{"formula": "rutile GeO2", "sg": "No. 136", "case": "neutral Ge vacancy, supercell of 24 atoms", "xc": "GGA-PBE", "cell spin magnetic moment [μ_B]": 3.94, "largest local spin magnetic moment μ_spin [μ_B]": 0.507}
{"formula": "Ga8Te3Se3S2", "sg": "P3m1", "case": "neutral Ga vacancy (site 2 of 8), 48-atom cell", "xc": "PBE+D3(BJ)", "remark": "doubtful", "cell spin magnetic moment [μ_B]": 0.138, "largest local spin magnetic moment μ_spin [μ_B]": 0.015}